DFT results

Calculations on Sr2Pd2GeSi (P4mm) with GGA-PBEsol yield a ΔEf of -0.67 eV/atom.